Q: What does r2SCAN meta-GGA give for FeCo (P21/m)?
A: The mean Bader basin volume (Fe) is 11.0 Å³ and the mean Bader basin volume (Co) is 11.7 Å³.

Q: What does r2SCAN meta-GGA give for orthorhombic AuRu₆Nb₅ (Immm)?
A: The mean Bader basin volume (Nb) is 12.8 Å³, the mean Bader basin volume (Ru) is 17.6 Å³ and the mean Bader basin volume (Au) is 18.7 Å³.

Q: What does r²SCAN+U give for KCeF4 (Pnma)?
A: The mean Bader basin volume (K) is 18.5 Å³, the mean Bader basin volume (Ce) is 16.6 Å³ and the mean Bader basin volume (F) is 14.4 Å³.

Q: What does r2SCAN meta-GGA give for antiperovskite TlTi₃C?
A: The mean Bader basin volume (Ti) is 11.0 Å³, the mean Bader basin volume (Tl) is 29.3 Å³ and the mean Bader basin volume (C) is 14.2 Å³.

Q: What does r2SCAN meta-GGA give for Ba12PdAu6 (R-3)?
A: The mean Bader basin volume (Ba) is 38.0 Å³, the mean Bader basin volume (Pd) is 47.2 Å³ and the mean Bader basin volume (Au) is 54.2 Å³.

Task: estimate the r²SCAN+rVV10 result for Cs2LiAuCl6 (I4/mmm).
Answer: mean Bader basin volume (Cs) 36.7 Å³, mean Bader basin volume (Li) 3.7 Å³, mean Bader basin volume (Au) 18.3 Å³ and mean Bader basin volume (Cl) 30.5 Å³

Task: estimate the r²SCAN+U result for orthorhombic V₃CaO₇ (Pnma).
Answer: mean Bader basin volume (Ca) 12.0 Å³, mean Bader basin volume (V) 8.0 Å³ and mean Bader basin volume (O) 15.3 Å³

Task: estimate the r²SCAN+U+rVV10 result for tetragonal CrMnK₂Cl₆ (I4/m).
Answer: mean Bader basin volume (K) 21.4 Å³, mean Bader basin volume (Mn) 11.1 Å³, mean Bader basin volume (Cr) 11.6 Å³ and mean Bader basin volume (Cl) 29.6 Å³

Q: What does r2SCAN meta-GGA give for orthorhombic Zn₂CuSc₃ (Cmmm)?
A: The mean Bader basin volume (Sc) is 12.0 Å³, the mean Bader basin volume (Cu) is 23.8 Å³ and the mean Bader basin volume (Zn) is 23.9 Å³.

Task: estimate the r2SCAN meta-GGA result for monoclinic Co₂NbB₂ (P2₁/m).
Answer: mean Bader basin volume (Nb) 11.8 Å³, mean Bader basin volume (Co) 10.3 Å³ and mean Bader basin volume (B) 7.9 Å³

Task: estimate the r2SCAN meta-GGA result for rhombohedral Pt₈YSr₃ (R3m).
Answer: mean Bader basin volume (Sr) 16.4 Å³, mean Bader basin volume (Y) 15.2 Å³ and mean Bader basin volume (Pt) 21.3 Å³

Q: What does r²SCAN+U+rVV10 give for monoclinic V₂InTl₃Cl₉ (C2/m)?
A: The mean Bader basin volume (Tl) is 32.4 Å³, the mean Bader basin volume (In) is 29.6 Å³, the mean Bader basin volume (V) is 10.1 Å³ and the mean Bader basin volume (Cl) is 28.4 Å³.